Simulation summary

ωB97M(2) with measured sublimation enthalpies predicts that the reaction Ru(acac)3(g) → Ru(s) + 15/4 C2H4(g) + 6 CO(g) + 3/2 CH4(g) (acac: acetylacetonate) (remark: the same calculation in ωB97M-V missed its lab check) has a ΔH_rxn(298 K) of 5.29 eV.